First-principles data

LDA run on CsRb2KI4 (No. 65) (remark: doubtful: it includes the strain energy of another functional's geometry) finished: energy of mixing from Rb3KI4 and Cs3KI4 in the Cmmm structure = -1.952 meV/atom